Calculations on a (112̄0) slab of LaRu intermetallic [No. 194] (7.3 Å thick) with rev-vdW-DF2 yield a near-Fermi-level density of states (DOS, window half-width ≈ 0.2 eV) of 0.758 states/eV per atom.

With hybrid DFT (HSE06), we obtain for a (100) slab of IrZn₈ intermetallic (~8 Å thick ({110} of the parent cubic lattice), outermost Zn replaced by Hg) a near-Fermi-level density of states (DOS, window half-width ≈ 0.2 eV) of 0.249 states/eV per atom.

Calculations on a (111) slab of Hf₂Ru₆C (hafnium ruthenium carbide) [No. 225] (13.7 Å thick) with DFT-PBEsol yield a near-Fermi-level density of states (DOS, window half-width ≈ 0.2 eV) of 1.088 states/eV per atom.

Calculations on a (100) slab of In₂Te (indium telluride) [No. 63] (6.5 Å thick) with DFT-PBEsol yield a near-Fermi-level density of states (DOS, window half-width ≈ 0.2 eV) of 0.333 states/eV per atom.

With DFT (r2SCAN), we obtain for Mg₄ZnSn₃ intermetallic [No. 123] a near-Fermi-level density of states (DOS, window half-width ≈ 0.2 eV) of 0.385 states/eV per atom.

Calculations on face-centered cubic zirconium with r2SCAN-L yield a near-Fermi-level density of states (DOS, window half-width ≈ 0.2 eV) of 1.510 states/eV per atom and an average Fermi velocity of 4.670 10⁵ m/s.

With AM05, we obtain for a (001) slab of Au₃GaSn intermetallic [No. 11] (8.6 Å thick) a near-Fermi-level density of states (DOS, window half-width ≈ 0.2 eV) of 0.403 states/eV per atom.

With AM05, we obtain for a (112̄0) slab of LaYCu₂Si₂ (lanthanum yttrium copper silicide) [No. 164] (6.2 Å thick) (remark: doubtful: the cells may differ in a second way, such as a distortion that only some of them made, so their differences needn't come from the stated change) a near-Fermi-level density of states (DOS, window half-width ≈ 0.2 eV) of 0.840 states/eV per atom.

With optB88-vdW, we obtain for a (010) slab of La₆Ru₂Zn intermetallic [No. 12] (10.5 Å thick) a near-Fermi-level density of states (DOS, window half-width ≈ 0.2 eV) of 1.027 states/eV per atom.

With r2SCAN+SOC, we obtain for a (100) slab of V₇Rh intermetallic [No. 139] (10.4 Å thick) a near-Fermi-level density of states (DOS, window half-width ≈ 0.2 eV) of 0.943 states/eV per atom.

Calculations on the (010) surface of Cu7Zn2Ga2 [Imm2] (10.8 Å film) with hybrid DFT (HSE06) yield a near-Fermi-level density of states (DOS, window half-width ≈ 0.2 eV) of 0.232 states/eV per atom.

Calculations on a (100) slab of CaAu₂Al intermetallic [No. 62] (7.5 Å thick) with r2SCAN+SOC yield a near-Fermi-level density of states (DOS, window half-width ≈ 0.2 eV) of 0.459 states/eV per atom.

Calculations on a (0001) slab of Ir₂CoAl₄ intermetallic [No. 166] (6.6 Å thick) with DFT-PBEsol yield a near-Fermi-level density of states (DOS, window half-width ≈ 0.2 eV) of 0.524 states/eV per atom.

Calculations on the (101) surface of CrRh2 [I4/mmm] (12.9 Å film) with DFT-PBEsol yield a near-Fermi-level density of states (DOS, window half-width ≈ 0.2 eV) of 1.061 states/eV per atom.

With LDA+SOC, we obtain for a (010) slab of NbW intermetallic [No. 65] (9.1 Å thick) a near-Fermi-level density of states (DOS, window half-width ≈ 0.2 eV) of 0.881 states/eV per atom.

With DFT (r2SCAN), we obtain for a (100) slab of silver(II) sulphate (AgSO₄) [No. 82] (8.8 Å thick) a near-Fermi-level density of states (DOS, window half-width ≈ 0.2 eV) of 0.614 states/eV per atom.

With hybrid DFT (HSE06), we obtain for a (101) slab of Nb₅WMn₄ intermetallic [No. 123] (12.0 Å thick) a near-Fermi-level density of states (DOS, window half-width ≈ 0.2 eV) of 0.388 states/eV per atom, a spin polarization P close to the Fermi level of -1.91 % and a max. atomic spin moment m_s of 4.229 Bohr magnetons.

With DFT (LDA), we obtain for a (110) slab of Zr₂MoCu intermetallic (approximately 7 Å thick, with Zn on the outermost Cu sites) a near-Fermi-level density of states (DOS, window half-width ≈ 0.2 eV) of 0.995 states/eV per atom.

Calculations on the (010) surface of MnNi5 [Cmmm] (10.5 Å film) with DFT-PBEsol yield a near-Fermi-level density of states (DOS, window half-width ≈ 0.2 eV) of 1.546 states/eV per atom, a spin polarization P close to the Fermi level of -10.66 % and a max. atomic spin moment m_s of 2.830 Bohr magnetons.

Calculations on the (110) surface of Ta8Ru [I4/mmm] (13.8 Å film) with hybrid DFT (HSE06) yield a near-Fermi-level density of states (DOS, window half-width ≈ 0.2 eV) of 0.710 states/eV per atom.

Calculations on a (101) slab of MoCr₄ intermetallic [No. 87] (10.6 Å thick) with hybrid DFT (HSE06) yield a near-Fermi-level density of states (DOS, window half-width ≈ 0.2 eV) of 0.601 states/eV per atom.

With DFT-PBEsol, we obtain for a (001) slab of chromium tetraphosphide (CrP₄) (approximately 11 Å thick, with Sb on the outermost P sites) a near-Fermi-level density of states (DOS, window half-width ≈ 0.2 eV) of 0.498 states/eV per atom.

With r2SCAN+SOC, we obtain for a (100) slab of Sc₂NbSi₂ (scandium niobium silicide) [No. 127] (13.7 Å thick) a near-Fermi-level density of states (DOS, window half-width ≈ 0.2 eV) of 0.929 states/eV per atom.

With DFT-PBEsol, we obtain for a (101̄0) slab of caesium graphite (CsC₈) [No. 191] (12.9 Å thick) a near-Fermi-level density of states (DOS, window half-width ≈ 0.2 eV) of 0.522 states/eV per atom.